Calculated properties

* GaAsP2 (Cm, No. 8), 2D sheet, number of layers: 1: optB88-vdW (remark: doubtful) ionization potential (IP) 5.6 eV
* lithium aluminum disulfide(11-20) slab (R3m, No. 160), film thickness 3.8 Å: GGA-PBE ionization potential (IP) 6.4 eV
* rubidium sulfide, (111) surface slab, around 9 Å in thickness: WC ionization potential (IP) 2.5 eV
* w-boron nitride(11-20) slab (P63mc, No. 186), film thickness 6.4 Å: GGA-PBEsol ionization potential (IP) 6.5 eV
* brucite-type H2ZnO2, 2D sheet, 4-layer-thick film: r2SCAN+D3(BJ) ionization potential (IP) 4.0 eV
* ordered Cd0.5Mg0.5O(10-10) slab (R-3m, No. 166), film thickness 4.5 Å: r²SCAN ionization potential (IP) 4.5 eV
* 1T-PtSe2 (P-3m1), sheet, 1 layer: rev-vdW-DF2 ionization potential (IP) 5.9 eV
* tantalum pentoxide, (010) surface slab, around 13 Å in thickness: GGA-PBEsol ionization potential (IP) 5.6 eV
* cotunnite-type strontium hydride(0 0 1) slab, film thickness 14.4 Å: GGA-PBEsol ionization potential (IP) 4.2 eV
* cesium cadmium bromide(10-10) slab (P63/mmc, No. 194), film thickness 19.8 Å: r²SCAN ionization potential (IP) 6.1 eV
* anti-CdCl2-type cesium oxide(11-20) slab (R-3m, No. 166), film thickness 6.2 Å: HSE06@PBE ionization potential (IP) 3.4 eV
* TiO2-II (Pbcn), (100) surface, 6.9 Å film: GGA-PBE ionization potential (IP) 7.8 eV; vs experiment: TiO2 (anatase, I41/amd): ionisation energy = 7.3 eV (valence band maximum relative to vacuum)
* lithium nickel oxide(1 0 0) slab (C2/m, No. 12), film thickness 4.8 Å: GGA-PBE ionization potential (IP) 6.6 eV
* ordered GaSe0.5S0.5 (P3m1, No. 156), 2D sheet, 3-layer-thick film: r²SCAN (remark: doubtful) ionization potential (IP) 5.9 eV
* AlIn2P2Sb(1 0 0) slab (Imm2, No. 44), film thickness 4.2 Å: PBEsol+D3(BJ) ionization potential (IP) 5.0 eV
* ZB indium phosphide(1 1 0) slab, film thickness 12.6 Å: GGA-PBE ionization potential (IP) 5.2 eV; vs experiment: ionisation energy = 5.69 eV ((110) face, photothreshold)
* hafnium diselenide (P63/mmc, No. 194), 2D sheet, 2-layer-thick film: PBE+D3(BJ) ionization potential (IP) 6.1 eV
* indium monoselenide (R3m, No. 160), 2D sheet, 2-layer-thick film: rev-vdW-DF2 ionization potential (IP) 5.8 eV
* Mg2H2O3 (P-3m1, No. 164), 2D sheet, 2-layer-thick film: HSE06@PBE ionization potential (IP) 5.1 eV
* Ga2PAs (Pmn21), (100) surface, 5.9 Å film: HSE06@PBE ionization potential (IP) 5.9 eV
* InAlSb2 (R3m), (11-20) surface, 9.1 Å film: GGA-PBE ionization potential (IP) 4.7 eV
* BaLi2GeS4 (I-42m), (100) surface, 10.0 Å film: r²SCAN ionization potential (IP) 6.4 eV
* layered hexagonal AlN (P63/mmc), (0001) surface, 14.6 Å film: DFT-LDA ionization potential (IP) 5.5 eV; vs experiment: AlN (P63mc): ionisation energy = 9.5 eV (air-exposed epitaxial film, unchanged after sputter and anneal, synchrotron ARUPS)
* α-quartz beryllium fluoride(0001) slab (P3121, No. 152), film thickness 5.2 Å: DFT-LDA ionization potential (IP) 9.9 eV
* PtSn2S3Se3 (Cm, No. 8), 2D sheet, number of layers: 1: HSE06@PBE (remark: doubtful) ionization potential (IP) 6.2 eV
* 1T-hafnium disulfide (P-3m1, No. 164), 2D sheet, 2-layer-thick film: r²SCAN ionization potential (IP) 6.6 eV
* stishovite (SiO2) (P42/mnm), (001) surface, 8.1 Å film: GGA-PBEsol ionization potential (IP) 6.8 eV; vs experiment: SiO2 (amorphous): ionisation energy = 9.4 eV
* magnesium oxide, (001) surface slab, approx. thickness 8 Å, Zn instead of the outermost Mg: r²SCAN ionization potential (IP) 5.0 eV
* Sn2TiS3Se3, 2D sheet: GGA-PBE (remark: doubtful) ionization potential (IP) 5.9 eV
* ordered W0.5Mo0.5Se2 (C2/m, No. 12), 2D sheet, number of layers: 1: DFT-LDA ionization potential (IP) 5.5 eV
* BiSbSeTe2 (C2/m, No. 12), 2D sheet, number of layers: 1: PBE+D3(BJ) ionization potential (IP) 5.1 eV
* AlGa2InP4(0 1 0) slab (Cm, No. 8), film thickness 9.9 Å: PBE0@PBE ionization potential (IP) 6.2 eV